Q: What does SOGGA give for FeAu9Cu2 (P4/mmm)?
A: The density of states within about 0.4 eV of the Fermi level is 0.565 states/eV per atom, the spin polarisation near the Fermi level is -54.17 % and the largest spin moment on one atom is 3.087 μB.